amorphous In-Ga oxide (In:Ga = 3:1), Ga atom (neighbours O at 1.82, 1.82 and 1.84 Å; H at 1.61 Å; nearest metal Ga at 2.85 Å; 1.61 Å from the defect) at an O vacancy holding one H (charge +1; as H on metal; the missing O was bonded to 1 In and 2 Ga; nearest metals Ga at 1.8 Å, Ga at 2.2 Å, In at 2.3 Å, In at 3.2 Å and Ga at 3.2 Å)
functional: LAK ΔSCF on r2SCAN geometries
remark: not checked against measurements; a learned potential made the glass; without the cell's charged background, about 0.2 eV higher per unit of positive charge
Ga 2p core-level binding energy shift relative to the Ga average in the defect-free film: 0.48 eV

cleavage of the SiCl2–F bond in gas-phase SiFCl2
functional: ωB97M-V//ωB97X-D3(BJ)
remark: not checked against measurements
bond dissociation energy (BDE) at 0 K: 4.47 eV

gas-phase dissociative ionization e⁻ + SiMe2(nPr) → SiMe2⁺ + nPr + 2 e⁻
functional: B2GP-PLYP-D3(BJ)//ωB97X-D3(BJ)
remark: not checked against measurements
thermodynamic threshold energy at 0 K: 10.17 eV

amorphous In-Ga-Zn oxide (In:Ga:Zn = 4:1:1), 12 Zn atoms, defect-free, quenched sample 1
functional: r2SCAN with semicore states
remark: such values missed their lab check; a learned potential made the glass
average magnitude of the ⁶⁷Zn quadrupole coupling constant C_Q over all Zn atoms: 23.4 MHz
magnitude of the ⁶⁷Zn quadrupole coupling constant C_Q averaged over the 9 atoms with 4 O nearest neighbors: 23.8 MHz

wurtzite ZnO(0001) capacitor with short-circuited Pd(111) electrodes, 8 cation layers thick, fcc Pd strained to match the film, abrupt interfaces, single domain
functional: spin-polarized r2SCAN+rVV10 on geometries relaxed without spin
remark: the same calculation in HSE06 missed its lab check; sensitive to spin; a band edge is near the Fermi level in r2SCAN+rVV10, so carriers may spill into the film
electron barrier Φe at the interface with negative bound polarization charge: 0.25 eV
n-type SBH (polarization into the interface): 0.30 eV
depth of the valence-band maximum below the electrode Fermi level (P away from the interface): 0.94 eV
p-type Schottky barrier with polarisation pointing towards the interface: 0.89 eV

zinc-blende ZnSe [F-43m], Cr on Zn's site
functional: DD-RSH-CAM
remark: this method missed its lab check on levels
luminescence band width at room temperature for capture of an electron by the defect with charge +1: 0.36 eV

bare NiSi(010), in the setting Pnma, whose b is the shortest axis, reaction BuSH → C4H9S* + H* (by C-H scission; BuSH = butanethiol), 1.13 nm² cell, gas at 10 Pa
functional: transition-state theory on rev-vdW-DF2//r2SCAN+rVV10
remark: this method missed its lab check on sticking probabilities; the slab has a lower form; with estimated vibrations
log10 of the first-order rate constant for reaction of the adsorbed species, in s⁻¹, at 250 °C: 3.3

interstitial hydrogen near the interface between amorphous ZrO2 and the underlying amorphous Al2O3, on the a-Al2O3 side, 2.2 Å from interface 1, bonds: 1 O at charge +1, 1 Al at charge -1, Fermi level at the valence band maximum of a-ZrO2, chemical potential from H2 molecules
functional: r2SCAN
remark: one site in one model; the H stays a proton, with its electrons on the stack's own atoms; not checked against measurements
E_form(q = 0): 1.02 eV

a-SiO2 slab with 4.1 surface OH per nm², reaction O-H* + Hf(MeCp)2Me(OMe) → O-Hf(MeCp)2(OMe)* + CH4 (Hf(MeCp)2Me(OMe) = methoxo(methyl)bis(methylcyclopentadienyl)hafnium) at a full inhibitor layer of bis(dimethylamino)dimethylsilane (bound by SiMe2(NMe2)2 + H* → SiC4H12N* + C2H7N; 2.1 per nm²), surface cell area 1.45 nm²
functional: r2SCAN+rVV10
remark: one patch of a glass that a learned potential made; the slab has a lower form
QTAIM charge of the reacting O atom at the transition state: -1.51 e
QTAIM charge of the reacting H atom at the transition state: 0.41 e
QTAIM charge of the reacting Hf atom at the transition state: 2.29 e
QTAIM charge of the reacting C atom at the transition state: -0.47 e

gas-phase reaction TaH3Cp2 → TaH2Cp2 + H
functional: CCSD(T)//PBE0-D3(BJ)
remark: not checked against measurements
heat of reaction, ΔH, at 298 K: 269.2 kJ/mol

amorphous mixed oxide of indium, gallium and zinc in the atomic proportions 2:1:2, O atom (neighbours Zn at 1.94 Å (which has 4 O), Ga at 1.96 Å (5 O), Zn at 2.03 Å (6 O), Zn at 2.07 Å (5 O)), non-defective cell, melt-quench realization 3
functional: LAK ΔSCF on r2SCAN geometries
remark: not checked against measurements; a learned potential made the glass
O 1s core-level binding energy shift relative to the O average in the defect-free film: -0.20 eV

aqueous cleavage of the Ge-N bond of Ge(OH)3-NHGeH3 (a cluster model of germanium oxynitride) by OH⁻, 3 extra explicit H2O, [etchant] = 1 M, associative pathway
functional: PBE0-D3(BJ)/SMD//B3LYP-D4
remark: this method missed its lab check
complexation free energy at 25 °C (reactant complex minus separated reactants): 0.8 kJ/mol
Gibbs free energy of the first transition state (Ge-O bond formation and H transfer) relative to the separated reactants at 25 °C: 31.7 kJ/mol
free-energy difference at 25 °C (first intermediate, an adduct, minus separated reactants): 2.9 kJ/mol
Gibbs energy ΔG of transition state 2 (transfer of hydrogen) relative to the infinitely separated reactants at 25 °C: 25.4 kJ/mol
ΔG(separated reactants → adduct Int2) at 25 °C: 13.2 kJ/mol
free energy of the H-transfer transition state TS3 relative to the isolated reactants at 25 °C: 15.3 kJ/mol

gaseous triethylaluminium (AlEt3), C atom (bonded to 3 H and C; one of 3 alike), free molecule
functional: HSE06 ΔSCF on r2SCAN+rVV10 geometries
remark: its lab check passed, but lacked some of these elements
C 1s binding energy (referenced to the vacuum level, calibrated to one measured line): 290.35 eV
C 1s binding energy shift relative to C bonded to 4 H in gas-phase CH4: -0.49 eV

a regular Si-Si bond near the interface of SiO2 on Si(001) (model 2), 1.9 Å into the Si from interface 1, at a site bonded to 2 O + 2 Si
functional: r2SCAN
remark: one site in one model; one charge is only metastable; the same calculation in HSE06 missed its lab check
thermodynamic transition level ε(+2/+1) relative to the Si valence band maximum: -0.25 eV
thermodynamic transition level ε(+2/0) relative to the Si valence band maximum: -0.91 eV
thermodynamic transition level ε(+1/0) relative to the Si valence band maximum: -1.56 eV

the Σ5 (210)[001] symmetric tilt grain boundary in rock-salt ZrN
functional: r2SCAN
remark: not checked against measurements
work of separation, W_sep: 2.58 J m⁻²

β-Si3N4(0001) with 6.0 OH and 6.0 NH per nm², reaction O-H* + HfCp(OMe)3 → O-Hf(C5H5)(OMe)2* + MeOH (HfCp(OMe)3 = (cyclopentadienyl)trimethoxohafnium), 1.50 nm² cell, gas at 10 Pa
functional: transition-state theory on ωB97M-V//r2SCAN+rVV10
remark: not checked against measurements; the slab has a lower form
EA (Arrhenius) for volatile product desorption at 250 °C: 0.61 eV
base-10 logarithm of the product desorption rate constant in s⁻¹ at 250 °C: 11.5